Calculated properties

The band of the C-H stretch of CH2 bonded to C and N (the 3rd highest in wavenumber of 3 such; 2 modes per cell) at the reacting site after the step O-H* + SiMe3(NC4H8) → O-SiMe2(NC4H8)* + CH4 on hydroxylated α-cristobalite SiO2(101) (single silanols, 4.9 OH/nm²) (slab model with a cell area of 1.6 nm²) was studied in r2SCAN+rVV10 (remark: the product may have lower forms), where its average length of the stretching bonds equals 1.101 angstrom and its Cartesian force constant of the bonded pair projected onto the bond axis equals 27.6 eV/Å².